HSEsol run on ordered Ga0.75Al0.25Se0.5S0.5 [P3m1], -1.2% uniaxial strain parallel to [1-100] finished: calculated min. direct gap = 2.581 eV
r2SCAN+D3(BJ) run on C14H12N2O4 [P-1] finished: softest optical mode frequency at q = 0 (negative if unstable) = 45.28 1/cm